Calculated properties

CuHgSeCl (Pbam) | DFT (r2SCAN) | bulk over shear modulus: 2.90 | longitudinal sound speed: 2.80 km/s | transverse sound speed: 1.36 km/s | mean sound speed: 1.53 km/s | Debye temperature: 158 K | minimum lattice thermal conductivity: 0.37 W/(m K)